* CoNi12Ag3 (P4/mmm, tetragonal): HSE06 (remark: doubtful: the cell isn't fully relaxed) average volume per atom 12.6 A^3/atom
* MoVSSe3 (P3m1, trigonal): rev-vdW-DF2 average volume per atom 19.2 A^3/atom
* CoSnF6 (I4/m), spins ferromagnetic: r²SCAN maximum local spin moment 2.689 μB
* Co3Cu2AgSb6 (R-3, rhombohedral): r²SCAN+rVV10 average volume per atom 18.3 A^3/atom